Simulation summary

| formula | system | theory | remark | lowest unoccupied level of the slab (after the step, with any gaseous product gone, relative to vacuum) [eV] |
|---|---|---|---|---|
| F-terminated α-quartz SiO2(0001) (9.7 F/nm²) | etch step (*O)SiF3 + H2O(g) → *OH + SiF3(OH)(g) (H2O breaking the last Si-O back bond; once the site has reacted with 1 HF), supercell cross-section 1.44 nm² | HSE06-D3(BJ)//r2SCAN+rVV10 | one edge is a state of the slab's back | -2.45 |